DFT results

When the boron–antimony complex (B_Si–Sb_Si) in silicon (charge 0, atom: Sb with 1 B at 2.31 Å and 3 Si at 2.58 Å, part of the defect) is calculated with HSE06 ΔSCF on r2SCAN geometries (remark: such values missed their lab check, which had only other elements; one k-point can split like atoms by about 0.3 eV), the Sb 3d binding energy minus that of antimony substituting for silicon in charge state +1 is -0.38 eV.